Task: estimate the MS2 result for cubic perovskite CsCdCl3.
Answer: mean electron mass 0.26 electron masses

Q: What does GGA-PBEsol give for HfZrO4 in Pc (+0.8% uniaxial strain along [010]) (remark: doubtful)?
A: The mean electron mass is 1.88 electron masses.

Task: estimate the GGA-PBEsol result for an ultrathin sheet of B2PN (+0.8% uniaxial strain along a shortest lattice vector) (remark: doubtful: the differences between the cells may be largely numerical noise or rounding).
Answer: mean electron mass 0.55 electron masses

Task: estimate the PBEsol+U result for Sr2AlNbO6 in P4/mmm.
Answer: mean electron mass 0.83 electron masses

Task: estimate the GGA-PBE result for Hf2SiN4 in I-42d.
Answer: mean electron mass 0.56 electron masses

Task: estimate the r²SCAN result for K2SiBrI5 in I4mm.
Answer: mean electron mass 0.29 electron masses

Task: estimate the rev-vdW-DF2 result for In4Ga4SSe7 in Pm.
Answer: mean electron mass 0.08 electron masses

Task: estimate the DFT-LDA result for InGaAl2O6 in Cm.
Answer: mean electron mass 0.30 electron masses

Task: estimate the r²SCAN result for Tl6SiGeF14 in Cmmm (+2.4% biaxial strain in the (100) plane).
Answer: mean electron mass 0.50 electron masses

Task: estimate the GGA-PBE result for Pb3Zr2TiO9 in Amm2 (-1.5% biaxial strain in the (100) plane) (remark: doubtful).
Answer: mean electron mass 1.69 electron masses

Q: What does AM05 give for BaZnF4 in Cmc21?
A: The mean electron mass is 0.52 electron masses.

Q: What does GLLB-SC give for Cs2HfS3 in P21/m (-2.25% uniaxial strain along [001], other dimensions held)?
A: The mean electron mass is 0.80 electron masses.